Relaxed structures from a DFT study of Re on In's site in InAl3P4 (P-43m)

They can include metastable forms and reference structures, such as a clean host or a free molecule. Learned potentials proposed many of the starting structures, and made any amorphous part.

A periodic cell (Al36In11P48Re, charge -1, atomic moments summing to 0.5 μB), relaxed in r2SCAN:
96
Lattice="5.5794 11.1589 5.5794 5.5794 5.5794 -11.1589 -5.5794 11.1589 -5.5794" pbc="T T T"
Al 2.791 22.305 -13.943
P 1.458 15.281 -12.615
P 4.108 18.192 -12.628
P 4.112 23.778 -12.62
Al 2.784 13.947 -11.161
In 0 16.742 -11.172
In 5.575 16.75 -11.161
Al 2.792 19.527 -11.164
In 5.579 22.338 -11.155
P 4.123 9.698 -9.707
P 1.456 12.613 -9.698
P 7.038 12.611 -9.696
P -1.451 15.282 -9.707
P 4.122 15.283 -9.704
P 1.457 18.197 -9.701
P 7.04 18.195 -9.693
P 4.123 20.866 -9.705
Al 5.588 8.316 -8.42
Al 2.79 11.144 -8.373
Al -0.003 13.946 -8.364
Al 5.581 13.95 -8.366
Al 2.786 16.735 -8.365
Al 5.581 19.532 -8.367
Al 2.793 22.324 -8.365
Al 8.366 22.303 -8.367
Al 5.579 25.151 -8.415
Al 8.381 16.738 -8.345
P 7.027 9.677 -7.056
P 4.125 23.799 -7.056
P 4.116 7.035 -7.049
P 1.451 9.701 -7.033
P -1.46 12.618 -7.038
P 4.116 12.615 -7.04
P 1.449 15.288 -7.022
P 7.03 15.282 -7.034
P 9.743 18.131 -6.97
P 4.112 18.204 -7.035
P 1.454 20.868 -7.029
P 7.029 20.859 -7.02
Al -2.816 8.401 -5.57
Al 2.795 8.364 -5.586
In -0.005 11.162 -5.577
In 5.6 11.165 -5.592
Al -2.83 13.895 -5.563
Al 2.791 13.949 -5.574
Al 8.416 13.999 -5.568
In -0.01 16.746 -5.554
In 5.581 16.746 -5.581
Al 2.781 19.531 -5.564
Al 8.376 19.507 -5.578
In 5.555 22.326 -5.575
Al 2.788 25.102 -5.579
P 9.86 15.413 -4.259
P -4.233 12.454 -4.236
P 1.465 7.031 -4.121
P -1.443 9.7 -4.117
P 4.133 9.707 -4.132
P 1.46 12.616 -4.116
P 7.061 12.634 -4.131
P -1.475 15.258 -4.125
P 4.126 15.286 -4.122
P 1.447 18.215 -4.089
P 7.031 18.197 -4.118
P 4.101 20.867 -4.099
Al 2.789 5.564 -2.785
Al 0.005 8.366 -2.79
Al 5.581 8.371 -2.786
Al -2.817 11.154 -2.824
Al 2.795 11.154 -2.788
Al -0.005 13.946 -2.782
Al 5.591 13.95 -2.791
Al 2.792 16.741 -2.78
Al 8.411 16.721 -2.845
Al 5.573 19.521 -2.788
Al 0.011 19.576 -2.73
Al 2.746 22.3 -2.736
P 1.459 4.116 -1.45
P -1.459 7.034 -1.459
P 4.119 7.037 -1.455
P 4.123 12.621 -1.459
P 7.057 15.286 -1.473
P 1.458 9.702 -1.448
P 1.452 15.286 -1.45
P 4.109 18.208 -1.449
P 1.348 20.972 -1.285
In 0 5.574 0
Al 2.795 8.371 0.013
In 5.577 11.166 0.015
Al 2.788 13.95 0.008
In 5.584 16.736 -0.011
P 4.124 9.705 1.465
P 7.043 12.616 1.464
P 4.135 15.27 1.464
P 1.466 18.192 1.467
Al 5.58 13.921 2.814
Re 5.541 11.214 5.525

A periodic cell (Al36In11P48Re, charge +1, atomic moments summing to 0.8 μB), relaxed in r2SCAN:
96
Lattice="5.5794 11.1589 5.5794 5.5794 5.5794 -11.1589 -5.5794 11.1589 -5.5794" pbc="T T T"
Al 0.036 13.972 -13.955
Al 2.779 16.71 -13.957
P 1.456 15.295 -12.598
Re 5.581 5.582 -11.155
In -0.002 11.176 -11.15
Al 2.787 19.529 -11.161
In 5.577 22.323 -11.159
Al 2.798 8.367 -11.117
Al 2.797 13.956 -11.149
In 0.001 16.754 -11.146
P 4.128 9.725 -9.703
P 1.458 12.629 -9.695
P 7.041 12.626 -9.695
P -1.456 15.29 -9.704
P 4.122 15.301 -9.699
P 1.461 18.206 -9.697
P 7.061 18.2 -9.675
P 4.127 20.864 -9.707
P 7.04 23.767 -9.694
Al 2.801 5.628 -8.38
Al -0.016 8.386 -8.355
Al 5.547 8.364 -8.378
Al -2.805 11.208 -8.359
Al 2.786 11.168 -8.364
Al 8.36 11.151 -8.376
Al 0.006 13.967 -8.366
Al 5.575 13.958 -8.375
Al 2.784 16.747 -8.359
Al 5.58 19.532 -8.363
Al 2.794 22.321 -8.378
P 7.031 9.683 -7.056
P 4.131 23.797 -7.066
P 4.12 7.048 -7.026
P 1.453 9.711 -7.034
P -1.45 12.627 -7.038
P 4.119 12.632 -7.041
P 1.453 15.298 -7.019
P 7.019 15.3 -7.031
P 4.109 18.217 -7.032
P 7.049 20.846 -7.02
P 1.458 20.876 -7.035
P 9.826 18.095 -6.906
Al 2.805 2.807 -5.596
In 0.006 5.596 -5.579
Al 2.789 8.388 -5.571
In 0.012 11.176 -5.578
In 5.588 11.173 -5.598
Al -2.799 13.947 -5.61
Al 2.79 13.958 -5.574
Al 8.377 13.971 -5.614
In -0.017 16.753 -5.57
In 5.562 16.757 -5.578
Al 2.771 19.538 -5.569
Al -2.797 8.39 -5.54
P -4.243 12.519 -4.245
P 9.82 15.396 -4.242
P 1.462 7.048 -4.119
P -1.441 9.718 -4.123
P 4.14 9.718 -4.128
P 1.461 12.627 -4.117
P 7.063 12.638 -4.138
P -1.476 15.266 -4.126
P 4.122 15.297 -4.12
P 1.439 18.218 -4.091
P 7.017 18.208 -4.115
P 4.089 20.881 -4.101
Al 0.039 2.784 -2.78
Al -2.781 5.572 -2.78
Al 2.795 5.588 -2.791
Al 0.007 8.377 -2.783
Al 5.584 8.379 -2.788
Al 2.798 11.166 -2.795
Al -0.003 13.95 -2.791
Al 5.586 13.959 -2.805
Al 2.78 16.743 -2.782
Al -0.037 19.554 -2.779
P 1.455 4.143 -1.453
P -1.462 7.049 -1.462
P 4.118 7.053 -1.458
P 1.458 9.721 -1.458
P -1.481 12.621 -1.48
P 4.125 12.636 -1.468
P 1.45 15.284 -1.451
P 7.055 15.3 -1.486
P -1.464 18.192 -1.465
P 4.093 18.219 -1.447
P 1.34 20.975 -1.331
In 0.001 5.605 0
Al 2.781 8.378 -0.005
In 0 11.168 0
In 5.578 11.177 -0.017
Al 2.792 13.95 0.002
P 4.125 9.719 1.439
P 7.042 12.63 1.436
P 4.137 15.263 1.471
Al 2.803 11.131 2.804

A periodic cell (Al18In5P24Re, charge +2, net moment 2 μB), relaxed in HSE06 with forces of up to 0.14 eV/Å left:
48
Lattice="-5.5794 -5.5794 5.5794 -5.5794 5.5794 5.5794 -5.5794 0 -11.1589" pbc="T T T"
Al -8.366 0.074 -8.366
P -7.056 1.486 -7.002
Al -8.358 -2.782 -5.647
In -5.591 0 -5.548
Al -8.374 2.811 -5.514
P -9.827 -4.228 -4.247
P -7.063 -1.492 -4.132
P -12.635 -1.429 -4.101
P -9.697 1.441 -4.125
Al -11.216 -2.783 -2.782
Al -2.789 -0.05 -2.788
Al -8.362 -0.019 -2.788
Al -11.088 2.811 -2.802
Al -5.572 2.768 -2.778
P -7.058 -4.138 -1.492
P -9.692 -1.502 -1.485
P -4.153 -1.449 -1.46
P -7.036 1.439 -1.453
P -12.587 1.489 -1.494
P -9.705 4.143 -1.437
Al -8.367 -2.823 -0.002
In -11.132 -0.006 -0.039
In -5.598 -0.006 0.028
Al -8.366 2.778 -0.004
P -1.334 -1.323 1.33
P -12.579 -1.446 1.45
P -9.697 1.44 1.446
P -7.029 4.144 1.43
P -9.679 -4.138 1.484
P -7.04 -1.499 1.477
P -4.15 1.49 1.489
Al -5.52 -2.783 2.775
Al -13.944 -0.052 2.78
Al -8.373 -0.021 2.78
Al -11.166 2.767 2.769
Al -5.647 2.813 2.796
P -9.672 -1.494 4.125
P -4.1 -1.432 4.095
P -7.039 1.442 4.116
P -6.909 -4.23 4.244
In -11.142 -0.002 5.538
Al -8.363 2.808 5.508
Re -5.584 -5.557 5.584
Al -8.375 -2.782 5.641
In -5.577 0.007 5.574
P -9.682 1.483 6.999
Al -8.369 0.074 8.359
P -9.831 -1.314 9.831

A periodic cell (Al18In5P24Re, charge +1, net moment 1 μB), relaxed in HSE06:
48
Lattice="-5.5794 -5.5794 5.5794 -5.5794 5.5794 5.5794 -5.5794 0 -11.1589" pbc="T T T"
Al -8.35 0.054 -8.378
P -7.048 1.483 -7.009
P -9.822 4.245 -6.913
Al -8.376 -2.798 -5.623
In -5.582 0.005 -5.557
Al -8.388 2.818 -5.545
P -9.822 -4.224 -4.254
P -7.059 -1.479 -4.139
P -9.696 1.442 -4.125
Al -11.195 -2.801 -2.803
Al -8.364 -0.014 -2.788
Al -2.774 -0.034 -2.768
Al -11.113 2.818 -2.816
Al -5.567 2.778 -2.778
P -7.063 -4.135 -1.492
P -9.701 -1.491 -1.481
P -4.147 -1.457 -1.458
P -7.031 1.443 -1.451
P -12.595 1.489 -1.492
P -9.703 4.139 -1.446
Al -8.368 -2.809 -0.003
In -11.147 -0.001 -0.037
In -5.582 -0.001 0.027
Al -8.366 2.785 -0.003
P -12.587 -1.455 1.449
P -9.701 1.445 1.445
P -7.031 4.14 1.439
P -9.674 -4.135 1.484
P -7.032 -1.49 1.471
P -4.14 1.491 1.488
Al -5.541 -2.8 2.794
Al -13.961 -0.036 2.76
Al -8.37 -0.015 2.781
Al -11.169 2.777 2.77
Al -5.623 2.82 2.811
P -9.675 -1.481 4.131
P -4.098 -1.436 4.095
P -7.042 1.443 4.119
P -6.913 -4.225 4.249
In -11.152 0.003 5.546
Al -8.35 2.816 5.541
Re -5.582 -5.57 5.582
Al -8.357 -2.799 5.616
In -5.578 0 5.574
P -6.92 4.24 6.914
P -9.691 1.479 7.005
P -7.058 -1.434 7.057
Al -8.385 0.054 8.371

A periodic cell (Al18In5P24Re), relaxed in HSE06:
48
Lattice="-5.5794 -5.5794 5.5794 -5.5794 5.5794 5.5794 -5.5794 0 -11.1589" pbc="T T T"
Al -8.338 0.034 -8.395
P -7.047 1.494 -7.03
Al -8.387 -2.801 -5.611
In -5.581 0.016 -5.583
Al -8.392 2.835 -5.574
P -9.815 -4.228 -4.259
P -7.046 -1.466 -4.147
P -12.62 -1.434 -4.114
P -9.693 1.459 -4.132
Al -11.164 -2.807 -2.828
Al -8.36 -0.001 -2.8
Al -2.75 0.003 -2.763
Al -11.138 2.835 -2.833
P -7.047 -4.131 -1.486
P -9.696 -1.474 -1.483
P -4.124 -1.45 -1.469
P -12.595 1.493 -1.491
P -7.022 1.454 -1.459
P -9.697 4.141 -1.46
P -15.38 -1.314 -1.35
Al -8.36 -2.796 -0.009
In -11.15 0.009 -0.036
In -5.56 0.008 0.014
Al -8.36 2.8 -0.01
P -1.34 -1.32 1.338
P -12.594 -1.443 1.449
P -9.695 1.456 1.444
P -7.027 4.142 1.443
P -9.673 -4.131 1.467
P -7.02 -1.47 1.461
P -4.125 1.497 1.477
Al -13.972 0.001 2.746
Al -11.142 -2.789 2.784
Al -5.557 -2.803 2.808
Al -8.36 -0.003 2.782
Al -11.161 2.791 2.774
Al -5.583 2.841 2.818
P -9.676 -1.469 4.126
P -4.101 -1.432 4.097
P -7.031 1.462 4.111
P -6.906 -4.225 4.241
Re -5.574 -5.571 5.573
Al -8.333 -2.801 5.592
In -11.14 0.012 5.562
In -5.573 0.009 5.568
Al -8.329 2.834 5.56
P -9.68 1.494 7.011
Al -8.382 0.037 8.373

A periodic cell (Al18In5P24Re, charge -1, net moment 1 μB), relaxed in HSE06:
48
Lattice="-5.5794 -5.5794 5.5794 -5.5794 5.5794 5.5794 -5.5794 0 -11.1589" pbc="T T T"
P -7.042 1.483 -7.04
Al -8.407 -2.833 -5.597
In -5.579 0.016 -5.592
Al -8.382 2.846 -5.604
P -9.821 -4.258 -4.28
P -7.054 -1.46 -4.156
P -12.607 -1.441 -4.128
P -9.694 1.483 -4.14
Al -11.149 -2.842 -2.862
Al -5.59 -2.774 -2.803
Al -13.943 0.024 -2.791
Al -8.365 0.013 -2.809
Al -11.163 2.856 -2.842
Al -2.746 0.024 -2.747
P -7.048 -4.122 -1.48
P -9.702 -1.473 -1.498
P -4.128 -1.447 -1.466
P -12.588 1.49 -1.491
P -7.019 1.463 -1.462
P -9.69 4.144 -1.469
P -15.323 -1.304 -1.392
Al -8.361 -2.774 -0.008
In -11.147 0.008 -0.04
In -5.566 0.007 0.02
Al -8.359 2.808 -0.01
P -12.592 -1.443 1.447
P -1.39 -1.296 1.37
P -9.698 1.465 1.446
P -9.674 -4.123 1.462
P -7.016 -1.472 1.478
P -4.132 1.492 1.477
P -7.032 4.145 1.451
Al -13.976 0.023 2.73
Al -11.133 -2.773 2.783
Al -5.572 -2.841 2.845
Al -8.355 0.012 2.79
Al -2.777 0.019 2.771
Al -5.562 2.856 2.824
P -9.668 -1.46 4.136
P -4.113 -1.443 4.113
P -7.032 1.485 4.122
P -6.906 -4.254 4.265
Al -8.315 -2.83 5.581
In -11.142 0.015 5.569
In -5.572 0.008 5.568
Al -8.338 2.849 5.592
Re -5.568 5.525 5.564
P -9.682 1.484 7.021

A periodic cell (Al18In5P24Re, charge -2, net moment 2 μB), relaxed in HSE06:
48
Lattice="-5.5794 -5.5794 5.5794 -5.5794 5.5794 5.5794 -5.5794 0 -11.1589" pbc="T T T"
P -7.072 1.481 -7.034
Al -8.425 -2.872 -5.573
In -5.608 0.01 -5.599
Al -8.414 2.87 -5.61
P -9.791 -4.286 -4.214
P -7.067 -1.469 -4.146
P -9.712 1.482 -4.142
Al -11.148 -2.87 -2.852
Al -5.598 -2.782 -2.792
Al -8.387 0.011 -2.812
Al -2.764 0.017 -2.767
Al -11.184 2.866 -2.843
P -9.712 -1.474 -1.486
P -4.134 -1.452 -1.467
P -12.604 1.474 -1.493
P -7.03 1.451 -1.46
P -9.699 4.133 -1.453
P -7.035 -4.13 -1.447
Al -8.367 -2.777 0
In -11.165 0.004 -0.032
In -5.563 0.005 0.024
Al -8.369 2.796 -0.003
P -9.703 -4.131 1.443
P -1.368 -1.292 1.368
P -7.04 4.132 1.448
P -7.017 -1.472 1.479
P -12.599 -1.448 1.459
P -9.705 1.453 1.458
P -4.13 1.477 1.489
Al -5.586 -2.873 2.845
Al -11.141 -2.782 2.784
Al -13.971 0.016 2.761
Al -8.348 0.009 2.805
Al -2.773 -0.02 2.769
Al -5.554 2.868 2.838
P -9.671 -1.47 4.138
P -4.118 -1.48 4.119
P -7.027 1.483 4.135
P -6.945 -4.288 4.209
Al -8.31 -2.871 5.566
In -11.13 0.007 5.59
In -5.578 -0.02 5.573
Al -8.321 2.87 5.607
Re -5.576 5.577 5.576
P -7.036 -1.477 7.032
P -9.664 1.479 7.025
Al -8.382 -0.018 8.382
P -9.785 -1.292 9.783

A periodic cell (Al18In5P24Re, charge +4), relaxed in HSE06:
48
Lattice="-5.5794 -5.5794 5.5794 -5.5794 5.5794 5.5794 -5.5794 0 -11.1589" pbc="T T T"
P -6.87 -1.278 -9.859
Al -8.409 0.124 -8.32
P -7.047 1.486 -6.985
Al -8.312 -2.75 -5.666
Re -11.158 -5.546 -5.577
In -5.592 -0.008 -5.528
Al -8.336 2.776 -5.464
P -9.851 -4.242 -4.265
P -7.054 -1.495 -4.116
P -9.7 1.425 -4.125
Al -2.841 -0.077 -2.826
Al -8.353 -0.03 -2.777
Al -11.035 2.771 -2.757
Al -5.585 2.76 -2.775
Al -11.24 -2.749 -2.74
P -7.043 -4.128 -1.493
P -9.674 -1.51 -1.481
P -7.047 1.441 -1.452
P -12.575 1.484 -1.485
P -4.163 -1.437 -1.445
P -9.707 4.163 -1.432
Al -8.369 -2.843 -0.002
In -11.1 -0.011 -0.038
In -5.631 -0.013 0.026
Al -8.366 2.77 -0.002
P -12.566 -1.432 1.438
P -9.687 1.441 1.445
P -7.028 4.167 1.422
P -9.694 -4.129 1.486
P -7.059 -1.508 1.474
P -4.167 1.483 1.479
Al -5.496 -2.75 2.732
Al -5.7 2.774 2.748
Al -13.895 -0.077 2.815
Al -8.382 -0.03 2.77
Al -11.155 2.758 2.765
P -9.681 -1.497 4.109
P -4.1 -1.443 4.097
P -7.034 1.425 4.117
P -6.89 -4.249 4.273
In -11.14 -0.007 5.517
Al -8.396 2.771 5.46
In -5.574 0.005 5.571
Al -8.425 -2.747 5.663
P -9.691 1.482 6.986
P -7.052 -1.433 7.052
Al -8.322 0.122 8.31
P -9.876 -1.277 9.858

A periodic cell (Al18In5P24Re, charge -4, net moment 2 μB), relaxed in HSE06:
48
Lattice="-5.5794 -5.5794 5.5794 -5.5794 5.5794 5.5794 -5.5794 0 -11.1589" pbc="T T T"
P -9.685 -1.459 -7.05
P -7.044 1.462 -7.044
Al -8.455 -2.87 -5.564
In -5.574 0.012 -5.592
Al -8.428 2.835 -5.632
P -9.833 -4.267 -4.26
P -7.056 -1.457 -4.155
P -9.701 1.466 -4.128
Al -11.143 -2.872 -2.884
Al -11.203 2.846 -2.863
Al -5.597 -2.752 -2.784
Al -8.373 0.004 -2.801
Al -13.99 -0.004 -2.741
Al -2.722 0.034 -2.717
P -7.058 -4.114 -1.464
P -9.724 -1.465 -1.482
P -4.107 -1.465 -1.453
P -12.611 1.472 -1.466
P -7.023 1.474 -1.462
P -9.705 4.125 -1.478
P -15.351 -1.335 -1.382
Al -8.364 -2.737 0
In -11.171 -0.005 -0.017
In -5.558 -0.003 0.007
Al -8.369 2.822 -0.005
P -12.627 -1.459 1.447
P -1.374 -1.326 1.367
P -9.678 -4.114 1.459
P -7.002 -1.463 1.478
P -9.71 1.473 1.456
P -4.126 1.474 1.464
P -7.036 4.125 1.471
Al -14.014 0.035 2.713
Al -2.745 -0.009 2.733
Al -11.141 -2.751 2.774
Al -8.36 0.001 2.792
Al -5.589 -2.876 2.882
Al -5.541 2.844 2.859
P -9.681 -1.458 4.145
P -7.046 1.468 4.128
P -6.905 -4.265 4.256
Al -8.282 -2.863 5.559
In -11.162 0.006 5.582
In -5.577 -0.019 5.572
Al -8.31 2.839 5.635
Re -5.574 5.516 5.571
P -7.045 -1.454 7.044
P -9.697 1.46 7.037

A periodic cell (Al18In5P24Re, charge -3, net moment 3 μB), relaxed in HSE06 with forces of up to 0.12 eV/Å left:
48
Lattice="-5.5794 -5.5794 5.5794 -5.5794 5.5794 5.5794 -5.5794 0 -11.1589" pbc="T T T"
P -9.685 -1.47 -7.043
P -7.056 1.486 -7.046
Al -8.435 -2.883 -5.576
In -11.144 -0.007 -5.592
In -5.589 0.031 -5.598
Al -8.398 2.88 -5.625
Re -11.134 5.531 -5.597
P -9.808 -4.294 -4.244
P -7.062 -1.453 -4.162
P -12.599 -1.461 -4.131
P -9.693 1.499 -4.145
Al -11.134 -2.875 -2.877
Al -11.179 2.887 -2.863
Al -5.589 -2.748 -2.797
Al -13.942 0.007 -2.779
Al -8.369 0.029 -2.817
Al -2.738 0.043 -2.754
P -7.028 -4.102 -1.458
P -9.705 -1.454 -1.496
P -4.119 -1.434 -1.465
P -12.586 1.494 -1.496
P -7.016 1.481 -1.466
P -9.691 4.151 -1.469
P -15.319 -1.277 -1.401
Al -8.353 -2.739 -0.006
In -11.148 0.022 -0.037
In -5.558 0.021 0.021
Al -8.357 2.828 -0.009
P -9.68 -4.103 1.445
P -12.591 -1.431 1.45
P -1.377 -1.263 1.371
P -7.023 4.151 1.448
P -6.998 -1.46 1.486
P -9.692 1.482 1.453
P -4.122 1.494 1.48
Al -13.971 0.046 2.738
Al -11.124 -2.749 2.777
Al -8.338 0.027 2.799
Al -2.766 0 2.757
Al -5.537 2.885 2.843
Al -5.574 -2.886 2.869
P -9.652 -1.453 4.14
P -7.021 1.501 4.131
P -6.912 -4.296 4.239
Al -8.277 -2.872 5.562
In -11.12 0.027 5.579
Al -8.308 2.885 5.613
P -9.655 1.489 7.026

A periodic cell (Al18In5P24Re, charge +3, net moment 1 μB), relaxed in HSE06 with forces of up to 0.16 eV/Å left:
48
Lattice="-5.5794 -5.5794 5.5794 -5.5794 5.5794 5.5794 -5.5794 0 -11.1589" pbc="T T T"
P -7.045 1.479 -7.003
Al -8.323 -2.779 -5.669
Re -11.157 -5.549 -5.579
In -5.585 -0.005 -5.54
Al -8.344 2.796 -5.499
P -9.853 -4.227 -4.267
P -12.44 4.251 -4.279
P -7.058 -1.5 -4.134
P -9.693 1.435 -4.138
Al -11.217 -2.776 -2.769
Al -2.81 -0.07 -2.812
Al -8.352 -0.022 -2.793
Al -11.059 2.8 -2.797
Al -5.572 2.766 -2.783
P -7.05 -4.13 -1.505
P -9.678 -1.506 -1.495
P -4.16 -1.443 -1.458
P -7.037 1.443 -1.462
P -12.563 1.479 -1.5
P -9.703 4.155 -1.439
Al -8.362 -2.827 -0.009
In -11.101 -0.009 -0.044
In -5.616 -0.008 0.018
Al -8.361 2.779 -0.012
P -12.561 -1.44 1.434
P -9.685 1.444 1.44
P -7.023 4.157 1.415
P -9.677 -4.13 1.484
P -7.041 -1.504 1.472
P -4.163 1.483 1.48
Al -5.508 -2.778 2.747
Al -13.913 -0.071 2.788
Al -8.372 -0.024 2.77
Al -2.803 0.094 2.799
Al -11.154 2.764 2.759
Al -5.668 2.803 2.772
P -9.665 -1.502 4.112
P -4.09 -1.448 4.085
P -7.031 1.435 4.113
P -6.869 -4.231 4.251
P -4.302 4.259 4.268
In -11.136 -0.005 5.515
Al -8.38 2.791 5.478
Al -8.398 -2.779 5.648
In -5.569 0.004 5.563
P -9.681 1.474 6.988
P -7.05 -1.44 7.051
Al -8.338 0.091 8.337

A periodic cell (Al18In5P24Re, charge -2), relaxed in HSE06 with forces of up to 0.10 eV/Å left:
48
Lattice="-5.5794 -5.5794 5.5794 -5.5794 5.5794 5.5794 -5.5794 0 -11.1589" pbc="T T T"
P -7.049 1.479 -7.064
P -9.685 -1.452 -7.039
Al -8.4 -2.853 -5.592
In -5.58 0.023 -5.607
Al -8.372 2.851 -5.62
P -9.804 -4.282 -4.318
P -7.052 -1.45 -4.163
P -9.687 1.486 -4.15
Al -11.145 -2.873 -2.906
Al -11.166 2.869 -2.87
Al -5.598 -2.762 -2.8
Al -13.93 0.02 -2.766
Al -8.368 0.017 -2.815
Al -2.757 0.037 -2.719
P -7.051 -4.117 -1.477
P -9.708 -1.482 -1.514
P -4.141 -1.446 -1.453
P -12.565 1.495 -1.494
P -7.024 1.475 -1.467
P -9.684 4.148 -1.484
P -15.297 -1.296 -1.383
Al -8.36 -2.757 -0.008
In -11.13 0.01 -0.046
In -5.58 0.013 0.026
Al -8.359 2.823 -0.008
P -12.576 -1.442 1.437
P -1.414 -1.285 1.355
P -9.674 -4.119 1.455
P -7.005 -1.481 1.49
P -9.695 1.476 1.453
P -4.146 1.496 1.479
P -7.04 4.152 1.471
Al -13.969 0.033 2.702
Al -2.788 0.011 2.749
Al -11.125 -2.763 2.781
Al -8.35 0.013 2.793
Al -5.559 2.865 2.849
Al -5.577 -2.872 2.89
P -9.673 -1.447 4.143
P -7.044 1.49 4.132
P -6.922 -4.28 4.301
Al -8.319 -2.845 5.573
In -11.146 0.023 5.584
In -5.574 -0.001 5.567
Al -8.35 2.854 5.613
Re -5.565 5.494 5.562
P -7.035 -1.448 7.026
P -9.68 1.476 7.047

A periodic cell (Al18In5P24Re, charge -2), relaxed in HSE06 with forces of up to 0.10 eV/Å left:
48
Lattice="-5.5794 -5.5794 5.5794 -5.5794 5.5794 5.5794 -5.5794 0 -11.1589" pbc="T T T"
P -7.059 1.48 -7.048
Al -8.4 -2.857 -5.589
In -5.592 0.017 -5.614
Al -8.395 2.875 -5.623
P -9.761 -4.271 -4.23
P -7.05 -1.456 -4.158
P -12.601 -1.465 -4.135
P -9.692 1.487 -4.149
Al -11.136 -2.861 -2.862
Al -11.169 2.872 -2.859
Al -5.593 -2.771 -2.795
Al -13.946 -0.011 -2.775
Al -8.364 0.021 -2.817
Al -2.77 0.024 -2.768
P -9.693 -1.464 -1.498
P -4.132 -1.444 -1.466
P -12.578 1.478 -1.499
P -7.019 1.469 -1.462
P -9.687 4.14 -1.469
P -7.024 -4.121 -1.449
P -15.353 -1.285 -1.371
Al -8.361 -2.769 -0.006
In -11.145 0.006 -0.041
In -5.569 0.008 0.02
Al -8.361 2.811 -0.008
P -9.701 -4.122 1.434
P -12.587 -1.44 1.446
P -1.367 -1.285 1.353
P -9.703 1.469 1.447
P -7.034 4.144 1.45
P -7.022 -1.46 1.478
P -4.141 1.481 1.483
Al -5.583 -2.861 2.842
Al -11.132 -2.77 2.777
Al -13.951 0.024 2.751
Al -8.356 0.021 2.798
Al -2.773 -0.012 2.756
Al -5.555 2.875 2.843
P -9.671 -1.458 4.137
P -4.116 -1.469 4.115
P -7.033 1.489 4.132
P -6.961 -4.269 4.21
Re -5.571 -5.556 5.569
Al -8.318 -2.854 5.571
In -11.129 0.015 5.59
In -5.57 -0.002 5.567
Al -8.326 2.874 5.609
P -9.664 1.477 7.029

A periodic cell (Al18In5P24Re, charge +2, net moment 2 μB), relaxed in DD-RSH-CAM with forces of up to 0.17 eV/Å left:
48
Lattice="-5.5794 -5.5794 5.5794 -5.5794 5.5794 5.5794 -5.5794 0 -11.1589" pbc="T T T"
Al -8.363 0.075 -8.368
P -7.061 1.49 -7.001
Al -8.361 -2.784 -5.648
In -5.592 0 -5.548
Al -8.376 2.815 -5.512
P -9.828 -4.228 -4.248
P -7.067 -1.496 -4.131
P -12.639 -1.428 -4.097
P -9.695 1.441 -4.123
Al -11.219 -2.785 -2.784
Al -2.787 -0.051 -2.785
Al -8.362 -0.02 -2.788
Al -11.087 2.814 -2.805
Al -5.571 2.768 -2.777
P -7.062 -4.137 -1.495
P -9.69 -1.507 -1.49
P -4.153 -1.451 -1.463
P -7.038 1.44 -1.454
P -12.588 1.494 -1.498
P -9.703 4.141 -1.438
Al -8.367 -2.823 -0.002
In -11.132 -0.006 -0.042
In -5.597 -0.006 0.03
Al -8.366 2.777 -0.003
P -1.334 -1.322 1.329
P -9.695 1.441 1.448
P -7.032 4.144 1.431
P -9.675 -4.137 1.488
P -7.042 -1.503 1.481
P -12.58 -1.447 1.453
P -4.149 1.495 1.494
Al -5.519 -2.785 2.777
Al -13.947 -0.052 2.777
Al -8.373 -0.022 2.781
Al -11.167 2.766 2.769
Al -5.649 2.816 2.799
P -9.667 -1.499 4.123
P -4.095 -1.433 4.09
P -7.042 1.442 4.115
P -6.908 -4.23 4.245
In -11.141 -0.001 5.537
Al -8.361 2.812 5.507
Re -5.583 -5.558 5.583
Al -8.372 -2.784 5.642
In -5.577 0.005 5.574
P -9.678 1.488 6.999
Al -8.372 0.076 8.362
P -9.831 -1.314 9.831

A periodic cell (Al18In5P24Re, charge +1, net moment 1 μB), relaxed in DD-RSH-CAM with forces of up to 0.13 eV/Å left:
48
Lattice="-5.5794 -5.5794 5.5794 -5.5794 5.5794 5.5794 -5.5794 0 -11.1589" pbc="T T T"
Al -8.348 0.055 -8.379
P -7.051 1.487 -7.01
Al -8.379 -2.798 -5.623
In -5.582 0.005 -5.557
Al -8.391 2.82 -5.544
P -9.823 -4.229 -4.259
P -7.062 -1.482 -4.138
P -9.695 1.443 -4.123
Al -11.196 -2.804 -2.807
Al -8.365 -0.015 -2.788
Al -2.771 -0.034 -2.766
Al -11.113 2.822 -2.82
Al -5.568 2.778 -2.778
P -7.066 -4.134 -1.495
P -9.699 -1.498 -1.486
P -4.144 -1.459 -1.46
P -7.033 1.443 -1.452
P -12.598 1.495 -1.497
P -9.701 4.136 -1.448
P -15.4 -1.331 -1.331
Al -8.368 -2.811 -0.003
In -11.148 -0.001 -0.041
In -5.581 -0.001 0.031
Al -8.366 2.785 -0.003
P -1.341 -1.334 1.331
P -9.7 1.445 1.446
P -7.033 4.139 1.441
P -9.671 -4.134 1.488
P -12.589 -1.455 1.451
P -7.034 -1.495 1.476
P -4.137 1.497 1.492
Al -5.541 -2.803 2.799
Al -13.964 -0.035 2.758
Al -8.37 -0.016 2.781
Al -11.169 2.777 2.77
Al -5.623 2.824 2.814
P -9.671 -1.485 4.129
P -4.094 -1.437 4.091
P -7.043 1.444 4.117
P -6.913 -4.229 4.255
In -11.151 0.003 5.545
Al -8.347 2.818 5.541
Re -5.581 -5.573 5.581
Al -8.354 -2.799 5.617
In -5.577 -0.001 5.574
P -9.689 1.483 7.006
P -7.061 -1.433 7.062
Al -8.388 0.055 8.373
